Calculated properties

formula; space group; case; functional; result
tetragonal SnAl4Ag3Ba2; P-4m2, tetragonal; neutral barium vacancy, calculated in a cell of 30 atoms; r2SCAN+SOC; DOS near EF (about ±0.4 eV) 0.510 states/eV per atom
trigonal AlGa2NAs2; P3m1, trigonal; -; r2SCAN; E_f -0.29 eV/atom